First-principles data

- Rh thermal ALD on Rh(111) with RhCl3 as the precursor and CH3CH(CH3)OH as the co-reactant, doses: 10 Pa for 2 s then 100 Pa for 10 s, with 5 s purges: a mean-field microkinetic model on rev-vdW-DF2 (worse than guessing on published processes) (remark: this model missed its lab check; by-products leave only because the model's crowding weakens their binding; unlimited, CVD-like growth from an endless supply of gas; growth may be false, as a reactant would probably just condense) net areal density of Rh atoms added per cycle at 300 °C 3.1 atoms/nm², net areal density of Rh atoms added per cycle at 400 °C 83 atoms/nm²
- thermal ALD of RhSi on Si-terminated MnP-type RhSi(011) (axes b < a < c) from Rh(Me-amd)(CO)2, then SiH2I2, doses: 10 Pa for 2 s then 100 Pa for 10 s, with 5 s purges, Me-amd: N,N'-dimethylacetamidinate: a mean-field microkinetic model on optB88-vdW//rev-vdW-DF2 (worse than guessing on published processes) (remark: this model missed its lab check; growth from the precursor alone may be false; the precursor already loosens a ligand as it lands; the model has no sink for the precursor's carbon, so any that stays limits growth; no growth of RhSi, with solid C favoured; that may be false, as this functional puts deposition too far uphill; not yet steady) net areal density of Rh atoms added per cycle at 100 °C 0.018 atoms/nm², net areal density of Si atoms added per cycle at 100 °C 0.018 atoms/nm²